tetragonal zirconium trialuminide (P4/mmm, #123) by HSE06 hybrid DFT (remark: doubtful) => mean Fermi velocity 5.161 10⁵ m/s
orthorhombic AgGaSTe (I212121, #24) by DFT-LDA (remark: doubtful) => hole mass (harmonic mean over directions) 0.569 m_e
CsBi2F7 (Cmmm), +1.5% uniaxial strain along [001], other dimensions held by HSE06 hybrid DFT => theoretical band gap 4.80 eV
triclinic Nb3MoW2Ru3Ni3 (P-1, #2) by r2SCAN meta-GGA => mean distance from W to its 12 nearest neighbours 2.726 Å
Sr2CoAuN (P4/mmm) by PET-OMat-S (machine-learned potential) => shear modulus (Hill average) 32.93 GPa, Young's modulus (Hill average) 84.72 GPa, elastic constant C11 110.3 GPa, elastic constant C12 21.74 GPa, elastic constant C13 31.97 GPa, elastic constant C33 245.4 GPa
orthorhombic ZrCu2In (Pmmm, #47) by HISS => density of states within about 0.2 eV of the Fermi level 0.474 states/eV per atom, mean Fermi velocity 5.913 10⁵ m/s
trigonal Ga6P2AsSb3 (P3m1, #156) by r2SCAN meta-GGA (remark: without LO-TO splitting) => highest zone-center phonon frequency 354 cm⁻¹
CsKScBiTe4 (P2/m) by PET-OMAD-S (machine-learned potential) => formation energy -0.92 eV per atom
tetragonal Ag5Cu (P4/mmm, #123) by DFT (PBEsol) => volume 15.8 Å³ per atom
hexagonal NbAl (P63/mmc, #194) by DFT-LDA => volume 16.6 Å³ per atom
tetragonal Ga2AlSb3 (I-4m2, #119) by HSE06 hybrid DFT => theoretical band gap 1.08 eV
tetragonal ordered Ga0.25Al0.75Sb (I-42m, #121) by DFT (PBEsol) => elastic constant C33 80.56 GPa, elastic constant C44 37.33 GPa, Poisson's ratio (Hill average) 0.268, Vickers hardness (empirical estimate) 4.424 GPa, longitudinal speed of sound in a polycrystal 4.511 km/s, transverse speed of sound in a polycrystal 2.541 km/s